Calculated properties

1. first transition state in the aqueous cleavage of the Si-Si bond of Si(OH)2-Si on an edge of a ten-atom cage cut from silicon and capped with H, as on a (100) face (a cluster model of silicon) by F⁻ with NH4⁺, 3 further explicit waters, etchant at 1 mol/L, its parts already together, associative path; at this point: Si-F forms: B3LYP-D4/C-PCM Si(central)–Si(leaving) bond length 2.397 Å, imaginary-mode frequency νi (magnitude) 142 cm-1, interatomic distance r(Si-F) for the developing bond 2.174 Å, bond angle between the attacking and departing groups 173 degrees
2. third transition state in the aqueous oxidation of the Si-Si bond of SiF3-SiH2F (a cluster model of silicon) by H2O2, 3 further explicit waters, etchant at 1 mol/L, multistep oxidation; at this point: 2 Si-O bonds form, Si-Si breaks, O-O breaks and H transfer: B3LYP-D4/C-PCM Si(central)–Si(leaving) bond length 2.498 Å, imaginary-mode frequency νi (magnitude) 370 cm-1, interatomic distance r(Si-O) for the developing bond 2.356 Å, bond angle between the attacking and departing groups 41 degrees
3. first transition state in the aqueous oxidation of the Si-Si bond of Si(OH)2-Si on an edge of a ten-atom cage cut from silicon and capped with H, as on a (100) face (a cluster model of silicon) by H2O2 with HF, 3 further explicit waters, etchant at 1 mol/L, its parts already together, multistep oxidation; at this point: Si-O forms and H transfer: B3LYP-D4/C-PCM Si(central)–Si(leaving) bond length 2.366 Å, imaginary-mode frequency νi (magnitude) 571 cm-1, interatomic distance r(Si-O) for the developing bond 2.007 Å, bond angle between the attacking and departing groups 85 degrees
4. the intermediate in the aqueous oxidation of the Si-Si bond of SiH(OH)-Si on an edge of a ten-atom cage cut from silicon and capped with H, as on a (100) face (a cluster model of silicon) by H2O2 with F⁻, 3 further explicit waters, etchant at 1 mol/L, its parts already together, multistep oxidation; at this point: adduct: B3LYP-D4/C-PCM Si(central)–Si(leaving) bond length 2.386 Å
5. the second transition state in the aqueous cleavage of the Si-Si bond of SiF3-SiH3 (a cluster model of silicon) by water (helped by NH3), 3 further explicit waters, etchant at 1 mol/L, associative path; at this point: Si-Si breaks: B3LYP-D4/C-PCM Si(central)–Si(leaving) bond length 3.353 Å, imaginary-mode frequency νi (magnitude) 119 cm-1
6. transition state 2 in the aqueous-phase scission of the Si-Si bond of SiH2(SiH3)-SiH3, a cluster model of Si, by the F⁻ anion, 4 further explicit waters, etchant at 1 mol/L, associative path; at this point: Si-O forms and Si-Si breaks: B3LYP-D4/C-PCM Si(central)–Si(leaving) bond length 3.943 Å, imaginary-mode frequency νi (magnitude) 72 cm-1, interatomic distance r(Si-O) for the developing bond 3.448 Å, bond angle between the attacking and departing groups 54 degrees
7. third transition state in the aqueous oxidation of the Si-Si bond of SiH3-SiH3 (a cluster model of silicon) by HO2⁻, no further explicit waters, etchant at 1 mol/L, multistep oxidation; at this point: Si-O forms, Si-Si breaks and O-O breaks: B3LYP-D4/C-PCM Si(central)–Si(leaving) bond length 2.496 Å, imaginary-mode frequency νi (magnitude) 383 cm-1
8. transition state in the aqueous cleavage of the Si-Si bond of SiH3-SiH3 (a cluster model of silicon) by water, 1 further explicit water, in pure water, direct path with no adduct; at this point: Si-O forms, Si-Si breaks and H transfer: B3LYP-D4/C-PCM Si(central)–Si(leaving) bond length 3.004 Å, imaginary-mode frequency νi (magnitude) 195 cm-1, interatomic distance r(Si-O) for the developing bond 1.754 Å, bond angle between the attacking and departing groups 79 degrees